HfC (I4/mmm), neutral Hf vacancy, under +0.5% of biaxial strain in the (001) plane, 32-atom cell, Hf-rich by MACE-MPA-0 (machine-learned potential) -> E_form 8.1 eV
Ni-Al compound NiAl3 (Cmmm, No. 65), neutral Al vacancy (VAl) (next to 10 Al and 2 Ni), 32-atom cell, Ni-rich by GGA-PBEsol (remark: doubtful) -> E_form 0.3 eV
Na-Au compound NaAu2 (I4_1/amd, No. 141), neutral Au on the Na site (AuNa), under -0.5% of biaxial strain in the (001) plane, 24-atom cell, Na-rich by r²SCAN -> E_form 1.8 eV
magnesium gallium aluminum oxide Mg2GaAl3O8 (R-3m, No. 166), neutral Al vacancy (VAl), 28-atom cell, from the pure elements by r²SCAN -> E_form 12.6 eV
Z-phase CrNbN, neutral Cr on the Nb site (CrNb), 24-atom cell, from the pure elements by GGA-PBE -> E_form 1.7 eV
Si4C3Ge (Amm2, No. 38), neutral Si vacancy (VSi) (next to 4 C), 48-atom cell, from the pure elements by PET-MAD-S 1.6 (machine-learned potential) -> E_form 3.7 eV
SnGeSi10 (Cm, No. 8), neutral Si vacancy (VSi) (site 2 of 10), 36-atom cell, from the pure elements by GGA-PBEsol -> E_form 1.5 eV
lanthanum iron silicide LaFeSi (P4/nmm, No. 129), neutral La vacancy (VLa), 24-atom cell, from the pure elements by GGA-PBEsol -> E_form 3.3 eV
Al6P2AsSb3 (Pmm2), neutral Al vacancy (site 6 of 6), 48-atom cell, from the pure elements by PET-OMat-S (machine-learned potential) -> E_form 2.8 eV
lead germanide PbGe (F-43m, No. 216), neutral Pb vacancy (VPb), 32-atom cell, Pb-rich by optB88-vdW (remark: doubtful: it includes the strain energy of another functional's geometry) -> E_form 0.4 eV
mercury selenide HgSe (I-4m2, No. 119), neutral interstitial H atom (H_i), under -0.75% of biaxial strain in the (001) plane, 32-atom cell, Se-rich by PET-MAD-S 1.6 (machine-learned potential) -> E_form 0.6 eV
tetragonal InAgSe2, neutral interstitial Cu atom (Cu_i), 32-atom cell, from the pure elements by r2SCAN+D3(BJ) (remark: doubtful: it includes the strain energy of another functional's geometry) -> E_form 1.6 eV
GeSiO4 (Cmmm, No. 65), neutral Ge on the Si site (GeSi), under -1.5% of biaxial strain in the (001) plane ({001} on the underlying tetragonal axes), 24-atom cell, from the pure elements by MACE-MPA-0 (machine-learned potential) -> E_form 3.2 eV
calcium cadmium bismuth oxide CaCdBi4O12 (Pm, No. 6), neutral Bi vacancy (VBi) (site 1 of 2), 36-atom cell, from the pure elements by r²SCAN (remark: doubtful: it includes the strain energy of another functional's geometry) -> E_form 10.5 eV
HgCd5S3Te3 (Pm, No. 6), neutral Te vacancy (VTe) (site 2 of 3), 24-atom cell, from the pure elements by PBE+D3 (remark: doubtful: it includes the strain energy of another functional's geometry) -> E_form 2.6 eV
silver indium platinum oxide AgInPt3O8 (R3m, No. 160), neutral O vacancy (VO) (site 2 of 4), 26-atom cell, from the pure elements by GGA-PBEsol -> E_form 2.6 eV
NbTaSe2Te2 (P-6m2, No. 187), neutral Te on the Se site (TeSe), 24-atom cell, from the pure elements by PBE+D3(BJ) -> E_form 0.6 eV
ReNCl4 (I4, No. 79), neutral Cl vacancy (VCl), 24-atom cell, from the pure elements by SevenNet-0 (machine-learned potential) (remark: doubtful: it includes the strain energy of another functional's geometry) -> E_form 0.5 eV
demicheleite-(Br) (BiSBr) (Pnma, No. 62), neutral Br on the S site (BrS), 24-atom cell, from the pure elements by SevenNet-0+D3(BJ) (machine-learned potential) -> E_form -0.3 eV
hafnium titanium niobium nitride HfTiNb2N4 (Pmm2, No. 25), neutral Ti vacancy (VTi), 32-atom cell, from the pure elements by GGA-PBE (remark: doubtful: it includes the strain energy of another functional's geometry) -> E_form 3.7 eV
Al6P5N (P31m), neutral P vacancy (site 2 of 2), 36-atom cell, from the pure elements by PBE+D3(BJ) (remark: doubtful: it includes the strain energy of another functional's geometry) -> E_form 4.1 eV
B1 ZrN, neutral N interstitial (N_i), 32-atom cell, Zr-rich by GGA-PBEsol -> E_form 7.0 eV
Hf2GeSiO8 (I-4), neutral O vacancy (next to 1 Ge), 24-atom cell, from the pure elements by GGA-PBE -> E_form 3.8 eV
lead hafnium titanium oxide Pb5HfTi4O15 (Cm, No. 8), neutral Pb vacancy (VPb) (site 4 of 5), 25-atom cell, from the pure elements by GGA-PBEsol -> E_form 4.8 eV